DFT results

| Compound | Symmetry | System | Theory | Remark | Result |
|---|---|---|---|---|---|
| otherwise clean Si₀.₅Ge₀.₅(001)-2×1 with its in-plane lattice constant fixed to that of Si (strain −2.0%) | - | reaction H* + H* → H2(g) (recombinative desorption) at neighbouring atoms of two dimers in one row (Ge-H and Ge-H), surface supercell of 2.36 nm² | RPBE//r2SCAN+rVV10 | not checked against measurements; a state with two lone dangling bonds may have a lower, spin-polarized form; one random arrangement of the alloy | energy of reaction to the separated products 0.47 eV; reaction energy to the adsorbed products, before desorption 0.50 eV; desorption energy of the gaseous product -0.03 eV |
| the aqueous equilibrium [Ce(H2O)8]³⁺ ⇌ [Ce(OH)(H2O)7]²⁺ + H⁺ | - | - | ωB97M-V/C-PCM//B3LYP-D4 with no outer waters and a literature proton hydration energy | the same calculation in ωB97M-V/SMD missed its lab check | −log K_a at 25 °C -0.6 |
| Re₂Al | No. 139 | V_Al | GGA-PBEsol | the same calculation in r2SCAN missed its lab check on diffusion in compounds | migration barrier in the basal plane 3.15 eV; basal-plane diffusion activation energy Q, E_f + E_m, stoichiometric composition at 300 °C 6.12 eV |
| gaseous GaCl2(OH) | - | name: dichloro(hydroxo)gallium | binary-encounter-Bethe (BEB) theory on Hartree-Fock orbitals with an ωB97M-V threshold | not checked against measurements | total EI cross section (12 eV) 0.00290 Å²; total EI cross section (15 eV) 0.810 Å²; total EI cross section (20 eV) 3.10 Å²; total EI cross section (30 eV) 6.31 Å²; total EI cross section (50 eV) 9.13 Å²; total EI cross section (70 eV) 9.88 Å² |
| dissociation of Co(cyclo[C(CHCH₃)CHCHCHCH])* into Co* and cyclo[C(CHCH₃)CHCHCHCH]* on the Si-terminated CoSi₂(111) surface | - | - | harmonic transition-state theory on rev-vdW-DF2 | this method missed its lab check on barriers; the program warned about an electronic state | log10 of the rate constant of the forward reaction in s⁻¹ at 200 °C -1.3; log10 of the rate constant of the forward reaction in s⁻¹ at 300 °C 1.2; log10 of the rate constant of the forward reaction in s⁻¹ at 400 °C 2.9; lg(k_rev/s⁻¹) at 300 °C, site-normalised, unit coverages 8.4 |
| isolated neutral Al–Pd diatomic system | - | most stable electronic state found, E = 0 for the dissociated atoms | scalar-relativistic LDA | not checked against measurements | interatomic potential at 0.5 Å 1126.7 eV; interatomic potential at 0.6 Å 640.2 eV; interatomic potential at 0.7 Å 386.5 eV; interatomic potential at 0.8 Å 241.7 eV; interatomic potential at 0.9 Å 152.6 eV; interatomic potential at 1 Å 94.54 eV |
| reaction Ru(Me-amd)2(CO)2(g) + 6 AlH3(N(CH3)3)(g) → RuAl6(s) + 6 N(CH3)3(g) + 2 CH3CHNCH3(g) + CH3NCH2(g) + 2 CO(g) + 7 H2(g) + NH3(g) | - | Me-amd: N,N'-dimethylacetamidinate | rev-vdW-DF2 | this method missed its lab check, putting depositions too far uphill | ZPE-uncorrected reaction energy (electronic energies only) 0.27 eV; Gibbs free energy of reaction at 200 °C and 1 bar partial pressure of each gas -7.46 eV; Gibbs free energy of reaction at 300 °C and 1 bar partial pressure of each gas -8.99 eV; Gibbs free energy of reaction at 400 °C and 1 bar partial pressure of each gas -10.53 eV |
| isolated neutral Ca–Br diatomic system | - | most stable electronic state found, E = 0 for the dissociated atoms | scalar-relativistic PBE0 | not checked against measurements | interatomic potential at 1.2 Å 58.39 eV; interatomic potential at 1.3 Å 40.22 eV; interatomic potential at 1.4 Å 27.70 eV; interatomic potential at 1.5 Å 18.43 eV; interatomic potential at 1.6 Å 11.71 eV; interatomic potential at 1.8 Å 3.330 eV |
| polar orthorhombic (Pca21) HfO₂ with 75% Zr on the cation sites, the dopants filling adjacent cation planes in turn, normal to the b axis | - | zero stress, Zr₂₄Hf₈O₆₄ supercell, homogeneous switching via Pbcm with O atoms crossing the cation planes | r2SCAN+rVV10 | not checked against measurements | ΔE_sw (switching barrier) 138.9 meV per formula unit; E_reversed − E_initial (dopants fixed in place) -0.1 meV per formula unit; switched charge density along c divided by two (P_s) 66.9 μC/cm2 |
| an N dangling bond (backed by three Ga) near the interface of Si3N4 on the polar faces of GaN | - | 0.8 Å into the GaN from interface 2, the N face, (000-1), of GaN against Si3N4, total charge 0, reaction: N-H + H′2 → N-H′ + HH′ | RPBE | one path at one site in one model; not checked against measurements | reactant-state energy measured from the neutral passivated site and a gas-phase H₂ molecule at infinite separation 0.51 eV; final-state energy E_FS measured from the neutral passivated site and gas-phase H₂ at infinite separation 0.51 eV |
| [Al(H₂O)₆]³⁺(aq) + C₃H₆NO₂⁻(aq) ⇌ [Al(C₃H₇NO₂)(OH)(H₂O)₄]²⁺(aq) + H₂O | - | ligand, in any protonation state: L-alaninate | ωB97M-V/SMD//B3LYP-D4 with 12 explicit outer waters | this method missed its lab check; the method's mean absolute error on like measurements is 1.8 log units | log10 of the complex formation constant at 25 °C 6.3; standard Gibbs energy of reaction (Δ_rG°) at 25 °C -35.9 kJ mol⁻¹ |
| c-Si | - | interstitial vanadium, charge +1, spin 2, about D2d symmetry, nucleus: Si with 4 Si at 2.35 to 2.42 Å and 1 V at 2.75 Å, 2.75 Å from the atom with the most spin, mean of 2 alike | HSE | the ground state is unsure | Voronoi spin population of the atom 0.074 electrons; net p-electron spin within the atom's projector augmented-wave sphere 0.019 electrons; integrated d spin density inside the atomic PAW sphere 0.001 electrons |